Computed values

Compound & Symmetry & System & Method & Result \\
\hline
HgCdAs2P2 & C2 & (1,1) superlattice & r²SCAN & volumetric mass density 6.040 g/cc; mean nearest-neighbour (NN) spacing 2.420 Å; lattice parameter a 11.18 Å; lattice parameter b 4.625 Å; unit-cell edge length c 7.613 Å; cell angle beta (conventional cell) 132.8 deg \\
CdZnK2F6 & P4/mmm & (1,1) superlattice & PBEsol & volumetric mass density 4.036 g/cc; mean nearest-neighbour (NN) spacing 2.223 Å; lattice parameter a 4.259 Å; unit-cell edge length c 8.391 Å; Zn–neighbour distance averaged over the 6 closest atoms 2.067 Å; Cd–neighbour distance averaged over the 6 closest atoms 2.171 Å \\
Zr4CN2 & I-4m2 & - & r²SCAN & volumetric mass density 6.752 g/cc; mean nearest-neighbour (NN) spacing 2.266 Å; lattice parameter a 4.616 Å; unit-cell edge length c 9.349 Å; Zr–neighbour distance averaged over the 4 closest atoms 2.304 Å \\
Co2NiFeZr8 & P4212 & (2,2) superlattice & r²SCAN & volumetric mass density 7.227 g/cc; mean nearest-neighbour (NN) spacing 2.696 Å; lattice parameter a 6.309 Å; unit-cell edge length c 11.11 Å; Fe–neighbour distance averaged over the 10 closest atoms 2.729 Å; Ni–neighbour distance averaged over the 10 closest atoms 2.723 Å \\